First-principles data

α-Al2O3, Fe_{i} defect, defect charge -1, electron spin 1/2, point symmetry ~C1; PBEsol on HSE06 geometries (remark: this charge is never the stable one); net unpaired spin on all aluminum atoms combined: -0.05 electrons; net unpaired spin on all iron atoms combined: 0.99 electrons; net unpaired spin on all oxygen atoms combined: 0.06 electrons
wurtzite AlN (P63mc), C on N's site, charge +2, spin 1/2, about Cs symmetry; PBEsol on HSE06 geometries (remark: this charge is never the stable one; the ground state is unsure); net unpaired spin on all aluminum atoms combined: 0.16 electrons; net unpaired spin on all carbon atoms combined: 0.54 electrons; net unpaired spin on all nitrogen atoms combined: 0.30 electrons